* a-InGaZnO (In:Ga:Zn = 1:3:6), O atom (bonded to 1 In, 1 Ga and 2 Zn; 3.52 Å from the defect) at interstitial H (charge -1; as a hydroxyl; nearest metals Ga at 2.3 Å, Zn at 2.3 Å, Zn at 2.6 Å, Zn at 2.7 Å and Zn at 2.8 Å): LAK on r2SCAN geometries (remark: such values missed their lab check; a learned potential made the glass; metals trap two of the electrons, and in HSE06 such forms are almost never as stable as charge +1) ¹⁷O quadrupolar coupling constant C_Q 1.39 MHz
* a-InGaZnO (In:Ga:Zn = 2:1:3), O atom (bonded to 3 In and 1 Zn; 2.26 Å from the defect) at an O vacancy (charge +2; the missing O was bonded to 1 In, 1 Ga and 2 Zn; nearest metals Zn at 2.2 Å, Ga at 2.3 Å, Zn at 2.4 Å, In at 2.6 Å and Zn at 3.4 Å): HSE06 on r2SCAN geometries (remark: such values missed their lab check; a learned potential made the glass) ¹⁷O quadrupolar coupling constant C_Q 2.73 MHz
* amorphous In-Ga-O with In:Ga = 1:1, O atom (bonded to 1 In and 2 Ga; 3.32 Å from the defect) at an O vacancy (charge 0; the missing O was bonded to 1 In and 2 Ga; nearest metals In at 1.5 Å, Ga at 1.8 Å, Ga at 2.5 Å, Ga at 3.0 Å and Ga at 3.6 Å): HSE06 on r2SCAN geometries (remark: such values missed their lab check; a learned potential made the glass) ¹⁷O quadrupolar coupling constant C_Q 5.14 MHz
* amorphous In-Ga-O with In:Ga = 1:2, O atom (bonded to 1 In and 2 Ga at 1.83 to 2.14 Å) (the higher in coupling of 2 such), pristine structure from quench run 8: LAK on r2SCAN geometries (remark: such values missed their lab check; a learned potential made the glass) ¹⁷O quadrupolar coupling constant C_Q 5.47 MHz
* amorphous In-Ga-O with In:Ga = 2:1, O atom (bonded to 3 In; 2.82 Å from the defect) at interstitial H (charge -1; as H on metal; nearest metals Ga at 1.7 Å, In at 1.9 Å, In at 2.9 Å, In at 3.2 Å and Ga at 3.6 Å): r2SCAN (remark: such values missed their lab check; a learned potential made the glass; usually not the lowest form at this charge) ¹⁷O quadrupolar coupling constant C_Q 5.63 MHz, asymmetry parameter η of the electric field gradient tensor 0.35
* amorphous In-Ga-Zn oxide (In:Ga:Zn = 2:3:1), O atom (bonded to 1 In, 1 Ga and 1 Zn; 2.75 Å from the defect) at an O vacancy with one H 2.5 Å away (charge -1; as H on metal; the missing O was bonded to 2 In, 1 Ga and 1 Zn; the metals nearest to the vacant site are In at 1.6 Å, Ga at 1.7 Å, Zn at 2.3 Å, In at 2.6 Å and In at 3.5 Å): r2SCAN (remark: such values missed their lab check; a learned potential made the glass; metals trap two of the electrons, and in HSE06 such forms are almost never as stable as charge +1) ¹⁷O quadrupolar coupling constant C_Q 5.08 MHz, asymmetry parameter η of the electric field gradient tensor 0.81
* a-InGaZnO (In:Ga:Zn = 5:1:3), O atom (bonded to 3 In and 1 Zn; to 4 In and 1 Zn without the defect; 3.55 Å from the defect) at interstitial H (charge +1; as a hydroxyl; nearest metals In at 2.6 Å, In at 2.6 Å, In at 2.7 Å, In at 2.7 Å and In at 2.8 Å): HSE06 on r2SCAN geometries (remark: such values missed their lab check; a learned potential made the glass) ¹⁷O quadrupolar coupling constant C_Q 3.15 MHz
* amorphous In-Zn oxide (In:Zn = 1:1), O atom (bonded to 3 In and 2 Zn; to 2 In and 1 Zn without the defect; 3.65 Å from the defect) at interstitial H (charge -1; as a hydroxyl; nearest metals In at 2.6 Å, In at 2.7 Å, In at 3.2 Å, In at 3.2 Å and In at 3.4 Å): HSE06 on r2SCAN geometries (remark: such values missed their lab check; a learned potential made the glass; it may ionize in a larger cell; metals trap two of the electrons, and in HSE06 such forms are almost never as stable as charge +1) ¹⁷O quadrupolar coupling constant C_Q 2.69 MHz